First-principles data

tetragonal SrNi₂Ga₂ (space group I4/mmm), (1 0 0)-oriented surface, 12.4-Å-thick slab | r2SCAN+rVV10 | mean density of states in a window of roughly ±0.2 eV centred on E_F: 0.586 states/eV per atom
orthorhombic Pt₅Pd₂Zn (space group Pbam) | HSE | mean density of states in a window of roughly ±0.4 eV centred on E_F: 0.767 states/eV per atom
rhombohedral Ag₇Au₂Cu₆ (space group R3) | GGA-PBEsol | enthalpy of formation: 0.2 eV per atom
monoclinic Y₂AuZn₅ (space group P2₁/m), Sn_Zn center (6-fold site), substituted fraction x = 1/20 | MACE-MPA-0 (machine-learned potential) | substitution energy E_sub: -0.1 eV
Ba3Sr2Ca (space group Cmmm), (100) surface, 6.6 Å film | HSE | WF: 2.3 eV
Y2CuGeBi (space group P63/mmc), neutral Y vacancy, 30-atom cell, from the pure elements | r²SCAN | formation enthalpy: 4.3 eV
monoclinic In₂AlN₂P (space group Pm), Se_P center (next to 4 In), substituted fraction x = 1/4 | r2SCAN+SOC (remark: doubtful: it includes the strain energy of another functional's geometry) | substitution energy E_sub: 0.0 eV
TiNbGa6 (space group P4/mmm), neutral Ti-on-Ga antisite (next to 8 Ga and 4 Ti), 32-atom cell, from the pure elements | TM (remark: doubtful: it includes the strain energy of another functional's geometry) | formation enthalpy: 0.4 eV
cubic Mn₃IrSi (space group P2₁3) | r²SCAN | total magnetic moment per atom: 2.4 Bohr magnetons per atom
HgZnSe2 (space group P1), neutral Zn-on-Hg antisite (site 1 of 2), 32-atom cell, from the pure elements | MS2 (remark: doubtful: it includes the strain energy of another functional's geometry) | formation enthalpy: -0.9 eV
trigonal W₂MoAl₃N₆ (space group P3m1), Ru_Mo center, substituted fraction x = 1/4 | r2SCAN+rVV10 (remark: doubtful: it includes the strain energy of another functional's geometry) | substitution energy E_sub: 0.7 eV
hexagonal Zr₃PtCu₂Al₃ (space group P-62m), (10-10)-oriented surface, 17.0-Å-thick slab | HSE | WF: 3.2 eV
Sr2IrAuIn4 (space group Pm) | GGA-PBEsol | theoretical electronic band gap: 0.0 eV
orthorhombic Pb₈O₁₅Br (space group Imm2) | HSE | theoretical HOMO-LUMO energy gap ΔE_HL: 0.000 eV
orthorhombic SrCuZn₃ (space group Cmcm) | optPBE-vdW | theoretical electronic band gap: 0.0 eV
Ta2Si (space group Pnma) | r²SCAN | length of lattice vector a: 6.720 Å | length of lattice vector b: 3.493 Å | unit cell dimension c: 8.298 Å | density: 13.30 g/cm^3 | average distance from each atom to its closest neighbor: 2.570 Å | minimum nearest-neighbour distance: 2.537 Å [expt.: Ta2Si (C16, I4/mcm): density = 13.5 g/cm³]
orthorhombic Cu₂GeSe₂Te (space group Imm2), (1 0 0)-oriented surface, 8.1-Å-thick slab | GGA-PBEsol | surface energy: 0.4 J/m^2
tetragonal Mg₂Y₃ (space group P4/mmm) | HSE (remark: doubtful: it includes the strain energy of another functional's geometry) | enthalpy of formation: -0.1 eV per atom
LaAg2Zn2, (100) film, about 8 Å thick (on the ordered crystal's own axes), with Cu for the outermost Ag | SOGGA | WF: 3.5 eV
InSe, (001) film, about 9 Å thick | HSE | theoretical electronic band gap: 0.0 eV
monoclinic SrCaAg (space group C2/m), (0 0 1)-oriented surface, 7.2-Å-thick slab | HSE | WF: 2.8 eV
orthorhombic Li₂PbS₂Se (space group Cmc2₁) | r²SCAN | mean atomic volume: 24 Å3/atom
tetragonal Mg₃BN₃ (magnesium boronitride) (space group P4/mmm), Ge_B center, substituted fraction x = 1/8 | LDA (remark: doubtful) | M_tot per cell: 0.000 Bohr magnetons | largest local magnetic moment (spin contribution): 0.000 Bohr magnetons
trigonal PtSSe (space group P3m1) | r2SCAN+rVV10 | mean density of states in a window of roughly ±0.4 eV centred on E_F: 0.081 states/eV per atom
orthorhombic TiPtGe₂ (space group Pmc2₁) | GGA-PBEsol | enthalpy of formation: -0.5 eV per atom
rhombohedral MnSe (manganese(II) selenide) (space group R-3m), neutral V_Se center (site 1 of 2), in the selenium-rich limit, using a cell of 24 atoms | WC (remark: not the ground state; doubtful: it includes the strain energy of another functional's geometry) | formation enthalpy: 2.8 eV
monoclinic BaP₃ (space group P2₁/c), Sr_Ba center, substituted fraction x = 1/8 | HSE | theoretical widest gap in the density of states around E_F: 1.995 eV | theoretical HOMO-LUMO energy gap ΔE_HL: 1.995 eV
orthorhombic MgY₃Ir₃Zn₂ (space group Amm2), (0 1 0)-oriented surface, 6.1-Å-thick slab | SG4 | mean density of states in a window of roughly ±0.2 eV centred on E_F: 0.548 states/eV per atom
rhombohedral AsP₃ (space group R3m), Si_As center, substituted fraction x = 1/16 | optPBE-vdW | mean density of states in a window of roughly ±0.4 eV centred on E_F: 0.155 states/eV per atom
orthorhombic RbLiZnTeS (space group C222₁) | r²SCAN (remark: doubtful) | hole eff. mass (directional harmonic avg.): 0.792 mₑ
triclinic Ti₂GaSnGe₂ (space group P1) | r²SCAN | mean density of states in a window of roughly ±0.4 eV centred on E_F: 0.366 states/eV per atom | mixing energy relative to Ti₂GaGe₃ and Ti₂GaSn₃ in the Amm2 structure: 42.85 meV per atom
tetragonal TaNb₄Ge₃ (space group I4/mcm), (1 0 0)-oriented surface, 10.1-Å-thick slab | r2SCAN+D3(BJ) | WF: 4.3 eV